Computed values

Cu2InGaO4 [P-3m1] (+2.4% biaxial strain in the (0001) plane, other dimensions held) was studied in DFT-PBE (remark: doubtful), where its energy relative to the unstrained structure equals 10.66 meV per atom. Within DFT (LDA), SnTe$_{2}$ [Fd-3m, No. 227] (-1.5% biaxial strain in the (001) plane) (remark: doubtful) is found to have an energy relative to the unstrained structure of 1.988 meV per atom.